Computed values

| formula | space group | system | method | remark | result | observed |
|---|---|---|---|---|---|---|
| PdCu2Te6 | #162 | under biaxial strain of +0.5% in the (0001) plane | r2SCAN-L | - | calculated E_g 0.00 eV | - |
| Cs2LiYI6 | #225 | +1% axial strain in the [110] direction | LDA | - | calculated E_g (direct) 2.865 eV | - |
| Rh2Cu4Al | #12 | - | PBEsol | - | ρ 9.305 g/cm³; ⟨d_NN⟩ 2.495 Å; lattice constant a 10.61 Å; length of lattice vector b 2.731 Å; lattice parameter c 6.377 Å; β (conventional cell) 109.9 ° | - |
| nickel disilicide (NiSi2) | #225 | ε_biax = +1.5% in the (001) plane, all other strains zero | WC | - | lowest Γ-point phonon frequency excluding acoustic modes (imaginary reported as negative) 292.5 cm-1 | - |
| RbAmO2F2 | #166 | under biaxial strain of +2.25% in the (11-20) plane | PBEsol | - | maximum local spin moment 3.406 Bohr magnetons; strain energy E_s 3.703 meV per atom; average in-plane stress (tensile positive) 1.502 GPa | - |
| CaPtS3 | #194 | - | MACE-MPA-0 (machine-learned potential) | doubtful: it relaxed to a cell whose proportions differ from the given one's by over 8% | cell volume per atom 21.5 A^3/atom | - |
| Fr2KGaCl6 | #225 | - | AK13 | - | k at 193 nm 0.000; mean long-wavelength refractive index 1.549; birefringence (n_e − n_o) 0.000 | - |
| Bi2Ge2O7 | Fd-3m | +2.4% uniaxial strain along [001], other dimensions held | DD-r2SCANH | - | calculated E_g 4.03 eV | - |
| InB5P3As3 | Cm | +3% shear strain between [100] and [010] | GFN1-xTB (tight binding) | doubtful: it relaxed to a cell whose proportions differ from the given one's by over 8% | density of states within about 0.4 eV of the Fermi energy 0.220 states/eV per atom; strain energy E_s 2.649 meV per atom; shear stress τ 1.916 GPa | - |
| Li7Cu | #12 | - | LDA | doubtful: it includes the strain energy of another functional's geometry | enthalpy of formation 0.02 eV atom⁻¹ | - |
| silver tetrachloroaurate (AgAuCl4) | #12 | - | r2SCAN+D3(BJ) | - | strong-absorption onset (α = 10 μm⁻¹) 1.041 eV; reflectance at 589 nm 15.10 %; n at 589 nm 2.266; k at 589 nm 0.092; n at 193 nm 2.167; k at 193 nm 0.385 | - |
| Heusler TiCo2Al | - | +3% axial strain in the [001] direction | LDA | - | magnetic moment per atom 0.00 μ_B/atom | unstrained TiCo2Al (Fm-3m): saturation moment per atom 0.177 μB (at 4.2 or 5 K) |
| C4H10Br2CuN10 | P-1 | at 4 GPa | PBEsol+DMFT | - | largest long-lived d-shell local moment in the paramagnetic state 0.658 Bohr magnetons; largest instantaneous d-electron local moment 0.834 Bohr magnetons | - |
| mercury(II) molybdate (HgMoO4) | #15 | - | r2SCAN | - | harmonic mean of the directional hole effective masses 1.353 m₀ | - |
| SrLa2Cu3Ag3 | P-62m | - | PBEsol | - | cell volume per atom 22.3 A^3/atom | - |
| Cd2HgO3 | Imm2 | - | PBEsol | - | K_0 102 GPa | - |